{"formula": "HCOOH adsorbate on non-crystalline SiO₂ with an areal density of 4.1 Si-CH₃ groups per nm²", "case": "coverage 0.69 per nm², reacted: C2H5O2 (with CH3 from the surface, on Si)", "xc": "HSE06-D3//r2SCAN+rVV10", "remark": "not checked against measurements; one small patch, and a learned potential made the glass; other products may be lower", "reactive adsorption energy from the gas (negative if exothermic) [eV]": -1.19}
{"formula": "SiH₄ on the bare GaN(101̄0) surface", "case": "coverage 1.01 per nm², reacted: split into SiH3 (on N) and H (on Ga), 1 Si-H bond opened", "xc": "HSE06-D3//r2SCAN+rVV10", "remark": "not checked against measurements; other products may be lower", "reactive adsorption energy from the gas (negative if exothermic) [eV]": -2.65}
{"formula": "Si(100)-(2×1) with one OH and one H on each dimer (OH all on the same side of the row) and adsorbed SiH₃", "case": "coverage 0.85 per nm², reacted: SiOH4 (with OH from the surface, unbound)", "xc": "rev-vdW-DF2//r2SCAN+rVV10", "remark": "not checked against measurements; other products may be lower", "reactive adsorption energy from the gas (negative if exothermic) [eV]": -1.03}
{"formula": "HCl adsorbed at the a-Si₃N₄ surface with 4.3 nm⁻² NH₂ and 4.3 nm⁻² NH", "case": "coverage 0.86 per nm², reacted: split into Cl (unbound) and H (on N), 1 Cl-H bond opened", "xc": "r2SCAN+rVV10", "remark": "not checked against measurements; one small patch, and a learned potential made the glass; the surface is metastable, as it has a lower form; other products may be lower", "reactive adsorption energy from the gas (negative if exothermic) [eV]": -1.41}
{"formula": "HF adsorbed on hydroxylated α-Al2O3(1-102), with 4.1 terminal OH and 4.1 bridging OH per nm²", "case": "coverage 0.82 per nm², reacted: split into F (on Al) and H (on O), 1 F-H bond opened", "xc": "rev-vdW-DF2//r2SCAN+rVV10", "remark": "not checked against measurements", "reactive adsorption energy from the gas (negative if exothermic) [eV]": -2.34}
{"formula": "GeH₄ on clean Mo(110)", "case": "coverage 0.89 per nm², reacted: split into GeH (on Mo) and 3 × H (on Mo), 3 Ge-H bonds opened", "xc": "rev-vdW-DF2", "remark": "the same calculation in r2SCAN+rVV10 missed its lab check", "reactive adsorption energy from the gas (negative if exothermic) [eV]": -4.11}
{"formula": "Si₂Cl₆ adsorbate on non-crystalline InGaZnO₄ with an areal density of 6.9 OH groups per nm²", "case": "coverage 0.86 per nm², reacted: split into Si2Cl5 (on O) and Cl (on Ga), 1 Si-Cl bond opened", "xc": "rev-vdW-DF2//r2SCAN+rVV10", "remark": "not checked against measurements; one small patch, and a learned potential made the glass; the surface is metastable, as it has a lower form; other products may be lower", "reactive adsorption energy from the gas (negative if exothermic) [eV]": -2.12}
{"formula": "SiCl4 adsorbed on bare GaAs(110)", "case": "coverage 0.74 per nm², reacted: split into SiCl3 (on As) and Cl (on Ga), 1 Si-Cl bond opened", "xc": "HSE06-D3//r2SCAN+rVV10", "remark": "the same calculation in r2SCAN+rVV10 missed its lab check; other products may be lower", "reactive adsorption energy from the gas (negative if exothermic) [eV]": -1.60}
{"formula": "B2H6 adsorbed on hydroxylated monoclinic ZrO2(-111), with 4.5 bridging OH per nm²", "case": "coverage 0.75 per nm², reacted: 1 of its B on 1 O, 1 of its H on 1 Zr, 1 of its B on 1 Zr, rearranged, and in the adsorbate 1 B-H bond opened, and in the surface 1 Zr-O bond opened and 1 Zr-O bond formed", "xc": "ωB97M-V//r2SCAN+rVV10", "remark": "not checked against measurements; other products may be lower", "reactive adsorption energy from the gas (negative if exothermic) [eV]": -1.31}
{"formula": "HF on hydroxylated wz-ZnO(101̄0) (3.0 terminal OH, 3.0 bridging OH, 3.0 H₂O per nm²)", "case": "coverage 0.75 per nm², reacted: split into F (unbound) and H (on O), 1 F-H bond opened", "xc": "rev-vdW-DF2//r2SCAN+rVV10", "remark": "not checked against measurements; other products may be lower", "reactive adsorption energy from the gas (negative if exothermic) [eV]": -0.86}
{"formula": "O₂ on clean NiSi(010) (Pnma setting, b the shortest axis)", "case": "coverage 0.89 per nm², reacted: split into 2 × O (on Si), 1 O-O bond opened", "xc": "vdW-DF2", "remark": "not checked against measurements; the product may have another structure in this method; the thin slab distorts; the surface is metastable, as it has a lower form; other products may be lower", "reactive adsorption energy from the gas (negative if exothermic) [eV]": -7.59}
{"formula": "Si₂Cl₆ on the bare InP(110) surface", "case": "coverage 0.68 per nm², reacted: split into Si2Cl5 (on P) and Cl (on In), 1 Si-Cl bond opened", "xc": "ωB97M-V//r2SCAN+rVV10", "remark": "the same calculation in r2SCAN+rVV10 missed its lab check; other products may be lower", "reactive adsorption energy from the gas (negative if exothermic) [eV]": -1.87}